DFT results

We ran ωB97M-V//r2SCAN+rVV10 on the reaction GaH(g) → GaH* (adsorption of a growth species) on clean GaN(10-10) surface (1.32 nm² cell) (remark: not checked against measurements) and found that its Ead (< 0 for a bound adsorbate) is -2.39 eV. When one H2 molecule on free-standing graphene with a 21.8° tilt boundary of pentagons and heptagons is calculated with rev-vdW-DF2 on r2SCAN+rVV10 geometries (remark: r2SCAN+rVV10 missed its lab check on the few such cases measured), the E_ads (physisorption, negative = bound) is -0.057 eV. We ran rev-vdW-DF2 on r2SCAN+rVV10 geometries on one H2S molecule on free-standing monolayer h-BN with a triangular nine-atom hole (six B and three N) whose 9 rim atoms each carry one H (remark: r2SCAN+rVV10 missed its lab check on the few such cases measured) and found that its E_ads (physisorption, negative = bound) is -0.330 eV. We ran rev-vdW-DF2//r2SCAN+rVV10 on the reaction As4(g) → As4* (adsorption of a growth species) on clean Si(001)-(2×1) (2.36 nm² cell) (remark: not checked against measurements) and found that its Ead (< 0 for a bound adsorbate) is -1.31 eV. When AlCl3 adsorbed on amorphous Al2O3 with 7.2 F per nm² (coverage 0.90 per nm², intact) is calculated with ωB97M-V//r2SCAN+rVV10 (remark: not checked against measurements; one small patch, and a learned potential made the glass; the surface is metastable, as it has a lower form; a bond of the surface opens), the adsorption energy referenced to half a gas-phase Al2Cl6 molecule is -1.28 eV. When AlCl3/α-cristobalite SiO2(101) with 4.9 F nm⁻² (coverage 0.61 per nm², intact) is calculated with HSE06-D3//r2SCAN+rVV10 (remark: not checked against measurements), the adsorption energy referenced to half a gas-phase Al2Cl6 molecule is -0.04 eV.